At the r2SCAN level, the (001) surface plane of SbTh (space group Fm-3m, #225) (12.6 Å film) shows a near-Fermi-level density of states (DOS, window half-width ≈ 0.2 eV) of 0.752 states/eV per atom.
At the r2SCAN level, the (11-20) surface plane of MoN2Nb (space group P-6m2, #187) (4.3 Å film) shows a near-Fermi-level density of states (DOS, window half-width ≈ 0.2 eV) of 0.546 states/eV per atom.
According to PBEsol+D3(BJ), the (10-11) surface plane of hcp Cu (space group P6_3/mmc, #194) (9.8 Å film) has a near-Fermi-level density of states (DOS, window half-width ≈ 0.2 eV) of 0.352 states/eV per atom.
According to r2SCAN, the (11-20) surface plane of Ca2P (space group R-3m, #166) (6.2 Å film) has a near-Fermi-level density of states (DOS, window half-width ≈ 0.2 eV) of 0.492 states/eV per atom.
According to PBE, ZrNbN2 (space group P-6m2) has a near-Fermi-level density of states (DOS, window half-width ≈ 0.2 eV) of 0.394 states/eV per atom and a Fermi-surface average of v_F of 4.170 10⁵ m/s.
At the PBEsol level, the (110) surface plane of D03 TaW3 (9.0 Å film) shows a near-Fermi-level density of states (DOS, window half-width ≈ 0.2 eV) of 0.728 states/eV per atom.
According to PBE, the (11-20) surface plane of Ge2PbSn (space group P3m1, #156) (6.7 Å film) has a near-Fermi-level density of states (DOS, window half-width ≈ 0.2 eV) of 0.498 states/eV per atom.
At the LDA level, the (11-20) surface plane of CSi4 (space group R3m, #160) (7.0 Å film) shows a near-Fermi-level density of states (DOS, window half-width ≈ 0.2 eV) of 0.173 states/eV per atom.
At the r2SCAN level, a (11-20) film of CrNbC2 (about 7 Å thick (on the ordered crystal's own axes)) (remark: doubtful) shows a near-Fermi-level density of states (DOS, window half-width ≈ 0.2 eV) of 0.742 states/eV per atom.
According to PBEsol, the (11-20) surface of CuZnSe2 (space group R3m) (7.8 Å film) has a near-Fermi-level density of states (DOS, window half-width ≈ 0.2 eV) of 0.555 states/eV per atom.
At the r2SCAN level, the (100) surface of AuCuSn8 (space group C222) (6.4 Å film) (remark: doubtful) shows a near-Fermi-level density of states (DOS, window half-width ≈ 0.2 eV) of 0.362 states/eV per atom.
According to PBE, the (110) surface plane of Al5Cu3Ni2 (space group P4/mmm, #123) (8.3 Å film) has a near-Fermi-level density of states (DOS, window half-width ≈ 0.2 eV) of 0.367 states/eV per atom.
At the revPBE level, Cu3Mg (space group R-3m, #166) shows a near-Fermi-level density of states (DOS, window half-width ≈ 0.2 eV) of 0.286 states/eV per atom and a Fermi-surface average of v_F of 10.29 10⁵ m/s.
According to vdW-DF-C09, the (010) surface plane of GeSiTi2 (space group Cmmm, #65) (4.3 Å film) has a near-Fermi-level density of states (DOS, window half-width ≈ 0.2 eV) of 0.468 states/eV per atom.
At the PBEsol level, the (11-20) surface plane of As2PtZn (space group R3m, #160) (6.0 Å film) shows a near-Fermi-level density of states (DOS, window half-width ≈ 0.2 eV) of 0.472 states/eV per atom.
According to PBE, CHfNTi (space group R-3m, #166) has a near-Fermi-level density of states (DOS, window half-width ≈ 0.2 eV) of 0.311 states/eV per atom.
At the PBEsol level, ZrTiSi2 (space group Pmn21) shows a near-Fermi-level density of states (DOS, window half-width ≈ 0.2 eV) of 0.307 states/eV per atom.
At the PBEsol level, the (110) surface plane of AlGaNi2 (space group Fm-3m, #225) (6.1 Å film) shows a near-Fermi-level density of states (DOS, window half-width ≈ 0.2 eV) of 0.531 states/eV per atom.
At the r2SCAN+rVV10 level, an ultrathin sheet of MoS4Ti (space group Cm, #8) (2 layers) shows a near-Fermi-level density of states (DOS, window half-width ≈ 0.2 eV) of 0.492 states/eV per atom.
At the r2SCAN+D4 level, a (001)-oriented film of Al2CuMg (about 11 Å thick, with Tl for the outermost Al) shows a near-Fermi-level density of states (DOS, window half-width ≈ 0.2 eV) of 0.419 states/eV per atom.
According to WC, the (100) surface plane of MoTi (space group Cmmm, #65) (10.9 Å film) has a near-Fermi-level density of states (DOS, window half-width ≈ 0.2 eV) of 1.243 states/eV per atom.
At the r2SCAN level, a (100)-oriented film of SiTi (about 11 Å thick, with Nb for the outermost Ti) shows a near-Fermi-level density of states (DOS, window half-width ≈ 0.2 eV) of 0.565 states/eV per atom.
According to LDA, the (100) surface plane of AsBCo2W2 (space group Pmn2_1, #31) (3.4 Å film) has a near-Fermi-level density of states (DOS, window half-width ≈ 0.2 eV) of 1.141 states/eV per atom.
At the PBE level, the (110) surface plane of C2TaZr (space group P4/mmm, #123) (9.1 Å film) shows a near-Fermi-level density of states (DOS, window half-width ≈ 0.2 eV) of 0.212 states/eV per atom.
At the LDA level, the (010) surface plane of GeSi3W2 (space group Amm2, #38) (9.1 Å film) shows a near-Fermi-level density of states (DOS, window half-width ≈ 0.2 eV) of 0.525 states/eV per atom.
According to PW91, the (11-20) surface plane of CMoW (space group R3m, #160) (7.5 Å film) has a near-Fermi-level density of states (DOS, window half-width ≈ 0.2 eV) of 0.735 states/eV per atom.
At the PBE level, CSi2 (space group C2/m, #12) shows a near-Fermi-level density of states (DOS, window half-width ≈ 0.2 eV) of 0.194 states/eV per atom.
According to PBEsol, the (110) surface plane of rock-salt SbSn (space group Fm-3m, #225) (8.6 Å film) has a near-Fermi-level density of states (DOS, window half-width ≈ 0.2 eV) of 0.602 states/eV per atom.
At the LDA level, the (100) surface plane of Cu2Y (space group Imma, #74) (8.5 Å film) shows a near-Fermi-level density of states (DOS, window half-width ≈ 0.2 eV) of 0.634 states/eV per atom.
According to optB88-vdW, the (110) surface plane of FeMnNi2 (space group Pmmm, #47) (8.3 Å film) has a near-Fermi-level density of states (DOS, window half-width ≈ 0.2 eV) of 0.754 states/eV per atom, a spin polarisation near the Fermi level of -48.63 % and a largest on-site spin moment of 3.872 μ_B.
According to PBEsol, the (010) surface of Al2AsSb (space group Cm) (10.6 Å film) has a near-Fermi-level density of states (DOS, window half-width ≈ 0.2 eV) of 0.451 states/eV per atom.
According to PBE, a (100) film of Ag3Sn (about 7 Å thick, with Cu for the outermost Ag) (remark: doubtful) has a near-Fermi-level density of states (DOS, window half-width ≈ 0.2 eV) of 0.432 states/eV per atom.